First-principles data

Compound; Case; Method; Remark; Net Mo growth per cycle (100 °C) [atoms/nm²]
Mo thermal ALD on Mo(110) (precursor: Mo(allyl)Cp(CO)2, reactant: N2O); doses: 10 Pa for 2 s then 100 Pa for 10 s, with 5 s purges; a mean-field microkinetic model on r2SCAN+rVV10//rev-vdW-DF2 (worse than guessing on published processes); "this model missed its lab check; the precursor already loosens a ligand as it lands; the model has no sink for the precursor's carbon, so any that stays limits growth; saturation is unsure, as dense layers rebuild the surface; no growth of Mo, with solid MoO2 favoured; that may be false, as this functional puts deposition too far uphill"; 0.00